Computed values

Task: estimate the HSE result for a neutral Ga vacancy in Y2ScGa2 [P4/mbm] (30-atom cell, from the pure elements) (remark: doubtful: it includes the strain energy of another functional's geometry).
Answer: formation enthalpy 2.21 eV

Task: estimate the HSE result for a neutral V_Pd center (site 1 of 4) in tetragonal Mg1 Pd9 Ti2 [P4/mmm] (48-site supercell, all Δμ = 0 relative to the elemental phases) (remark: doubtful: it includes the strain energy of another functional's geometry).
Answer: formation enthalpy 1.76 eV

Q: What does HSE give for a neutral Bi_i center in triclinic Bi3 Ca2 Zn2 [P-1] (28-site supercell, all Δμ = 0 relative to the elemental phases) (remark: doubtful: it includes the strain energy of another functional's geometry)?
A: The formation enthalpy is 1.99 eV.

Task: estimate the r²SCAN result for a neutral W vacancy (site 1 of 2) in Zr3W3N4 [C2] (30-atom cell, from the pure elements).
Answer: formation enthalpy 0.51 eV

Task: estimate the r²SCAN result for a neutral V_Ge center (site 5 of 10) in monoclinic Ge10 Si1 Sn1 [Cm] (36-site supercell, all Δμ = 0 relative to the elemental phases) (remark: doubtful: a label or description may not fit the structure that was computed).
Answer: formation enthalpy 1.46 eV

Task: estimate the GGA-PBEsol result for a neutral Sc_i center in monoclinic In1 N8 Sc1 Y6 [P2/m] (32-site supercell, all Δμ = 0 relative to the elemental phases).
Answer: formation enthalpy 4.12 eV

Task: estimate the r²SCAN result for a neutral V_Ru center in tetragonal Ru2 Sn1 Zr1 [P4/mmm] (32-site supercell, all Δμ = 0 relative to the elemental phases).
Answer: formation enthalpy 1.47 eV

Task: estimate the PBEsol+D3(BJ) result for a neutral V_Ba center (site 2 of 2) in rhombohedral barium bismuthate [R3] (30-site supercell, all Δμ = 0 relative to the elemental phases) (remark: doubtful: it includes the strain energy of another functional's geometry).
Answer: formation enthalpy 7.30 eV

Q: What does GGA-PBEsol give for a neutral V_Ni center in tetragonal Ni1 Pt4 [I4/m] (platinum-rich, 30 atoms/cell)?
A: The formation enthalpy is 0.89 eV.

Q: What does PET-MAD-S 1.6 (machine-learned potential) give for a neutral V_Te center (site 6 of 8) in monoclinic Cd3 Hg4 Te8 Zn1 [Pm] (32-site supercell, all Δμ = 0 relative to the elemental phases)?
A: The formation enthalpy is 1.96 eV.

Q: What does r²SCAN give for a neutral V_Zr center (3-fold site) in monoclinic Cu1 N2 Zr4 [P2_1/m] (28-site supercell, all Δμ = 0 relative to the elemental phases)?
A: The formation enthalpy is 3.71 eV.

Q: What does MACE-MPA-0+D3(BJ) (machine-learned potential) give for a neutral V_N center (site 3 of 3) in trigonal Al1 As1 Ga5 N5 [P3] (36-site supercell, all Δμ = 0 relative to the elemental phases)?
A: The formation enthalpy is 2.44 eV.

Q: What does GGA-PBEsol give for a neutral P_N center (next to 2 Al and 2 In) in orthorhombic Al2 In5 N2 P5 [Imm2] (28-site supercell, all Δμ = 0 relative to the elemental phases)?
A: The formation enthalpy is -0.50 eV.

Q: What does SevenNet-0 (machine-learned potential) give for a neutral Y_Ir center in hexagonal Ga1 Ir3 Y2 [P6_3/mmc] (36-site supercell, all Δμ = 0 relative to the elemental phases)?
A: The formation enthalpy is 1.57 eV.

Task: estimate the HSE result for a neutral C_N center (site 3 of 5) in triclinic C1 Hf4 N5 Ti2 [P1] (24-site supercell, all Δμ = 0 relative to the elemental phases) (remark: doubtful: it includes the strain energy of another functional's geometry).
Answer: formation enthalpy 1.09 eV

Task: estimate the r²SCAN result for a neutral V_Zn center (7-fold site) in trigonal Ba2 Sn3 Zn6 [P31m] (33-site supercell, all Δμ = 0 relative to the elemental phases).
Answer: formation enthalpy 0.77 eV